First-principles data

| crystal | case | method | remark | result |
|---|---|---|---|---|
| clean AlN(10-10) slab | surface Al atom (bonded to 3 N, and to N of the adsorbate; 0.2 Å above the adsorbate-free surface's top heavy atom) beside the adsorbed product of the step SiH3(NiPr2) → SiH3* + NiPr2*, coverage 1.08 per nm² | PBEsol ΔSCF on r2SCAN+rVV10 geometries | its lab check passed, but had no case like this; the product may have lower forms | XPS chemical shift of Al 2p3/2 from the substrate component 0.66 eV |
| hydroxylated α-Al2O3 (0001) facet with bridge-bonded OH at a surface concentration of 15.3/nm² | Al atom (in AlHO; bonded to O, and to 3 O of the surface) of the adsorbed product of the step (O)2AlCl* + H2O → (O)2Al(OH)* + HCl (earlier: AlCl3 monomer binds at O-H and loses Cl as HCl, then the grafted group loses Cl as HCl to another O-H), coverage 0.73 per nm² | r2SCAN ΔSCF on r2SCAN+rVV10 geometries | not checked against measurements; the product may have lower forms | Al 2p3/2 binding energy shift relative to Al bonded to 3 Cl in gas-phase AlCl3 -5.16 eV; initial-state Al 2p3/2 chemical shift referenced to Al bonded to 3 Cl atoms in the free AlCl3 molecule -4.60 eV; final-state contribution to the Al 2p3/2 core-level shift relative to Al bonded to 3 Cl in gas-phase AlCl3 -0.56 eV |